Computed values

Task: estimate the r2SCAN+rVV10 result for the (100) surface of zinc-blende InP in F-43m.
Answer: γ_surf 1.09 J m-2
As measured, InP (F-43m) has a surface energy of 0.86 J/m² (single crystal, (110) face, indentation bend fracture).

Task: estimate the r²SCAN result for zincblende zinc(II) sulfide.
Answer: heat of formation -0.98 eV/atom
When it is measured, the formation enthalpy is -202.9 kJ/mol (sphalerite, 298 K).

Task: estimate the r²SCAN result for Si31Bi in I-43m.
Answer: average volume per atom 20.6 Å^3/atom

Task: estimate the r2SCAN+rVV10 result for the (103) face of ThCr2Si2-type SrCo2Si2 (nonmagnetic calculation).
Answer: γ_surf 1.56 J m-2